Calculated properties

BaPI [Cc], +2.4% equibiaxial strain in (100) | HSE06@PBE | calculated VBM–CBM gap: 0.93 eV
PbZrO3 [Amm2], -0.8% biaxial strain in the (001) plane | PBEsol | calculated VBM–CBM gap: 2.59 eV
cubic CsO4Cl [F-43m], +2.4% biaxial strain in the (111) plane | HSE06@PBE | calculated VBM–CBM gap: 7.14 eV
ordered Mg0.5Zn0.5Se [Pmn2_1] | HSE06@PBE | calculated VBM–CBM gap: 2.91 eV
SnMgS2 [P4mm] | HSEsol | calculated VBM–CBM gap: 1.15 eV
GaLuO3 [R32] | PBEsol | calculated VBM–CBM gap: 2.65 eV
L10 iron platinum | r2SCAN | calculated VBM–CBM gap: 0.00 eV
HfZr2TiO8 [C222], ordered C222 structure with 50% unlike-atom pairs | WC | calculated VBM–CBM gap: 2.97 eV
Fe2PdNi9 [Cmmm] | TPSS | calculated VBM–CBM gap: 0.00 eV
Sb2S3 (antimony sulfide), sheet, isotropic in-plane strain of +2% | BLYP+D3 | calculated VBM–CBM gap: 1.06 eV
orthorhombic sodium tantalate [Pnma], under an applied pressure of 4 GPa | HSE06@PBE | calculated VBM–CBM gap: 4.67 eV; vs measured: NaTaO3 (perovskite, Pnma) at ambient pressure: band gap 4.0 eV (approximate)
pentlandite nonacobalt octasulfide | PBE | calculated VBM–CBM gap: 0.00 eV; vs measured: band gap 0 eV (metallic, no gap)
CoFe7B4 [Cmm2] | revPBE | calculated VBM–CBM gap: 0.00 eV
ordered Ga0.5Al0.5N [P3m1], -1% strain applied along the [1-100] axis | PBEsol | calculated VBM–CBM gap: 2.81 eV
Na2LiAs3S6 [P2/m] | HSE06 | calculated VBM–CBM gap: 0.00 eV
TiVO4 [P2_1/c], -1.5% (001) biaxial strain, out-of-plane dimension fixed | TPSS | calculated VBM–CBM gap: 0.00 eV
Ge2As2Te5 [P-3m1] | HSE06@PBE (remark: doubtful: the k-points may have missed a band edge, or a crossing of bands) | calculated VBM–CBM gap: 0.54 eV
ordered Ge0.5Si0.5O2 [P2_1/c] | PBE0@PBE | calculated VBM–CBM gap: 5.73 eV
ZrSiGe2 [Amm2] | r2SCAN+SOC | calculated VBM–CBM gap: 0.00 eV
SrCeO3 (strontium cerate) [P3m1], -2% equibiaxial strain in (0001) | r2SCAN | calculated VBM–CBM gap: 2.31 eV
alpha-tungsten(VI) oxide [P4/nmm] | HSE06@PBE | calculated VBM–CBM gap: 2.22 eV; vs measured: WO3 (P21/c): band gap 2.7 eV (indirect)
ZrGeO4 (zirconium germanate) [P2/c] | HSE06@PBE | calculated VBM–CBM gap: 5.21 eV
ScGe2SbSe5, sheet, +3% biaxial strain in its plane | GLLB-SC | calculated VBM–CBM gap: 1.19 eV
Zr2O3S [Pmm2], +2% equibiaxial strain in (001) | HSE06@PBE | calculated VBM–CBM gap: 3.23 eV